DFT results

1. BaPtGa6 (P4/mmm): r2SCAN 11 component of the elastic stiffness tensor in Voigt notation 131 GPa, 12 component of the elastic stiffness tensor in Voigt notation 36.0 GPa, 13 component of the elastic stiffness tensor in Voigt notation 52.0 GPa, 33 component of the elastic stiffness tensor in Voigt notation 131 GPa, 44 component of the elastic stiffness tensor in Voigt notation 34.7 GPa, 66 component of the elastic stiffness tensor in Voigt notation 32.4 GPa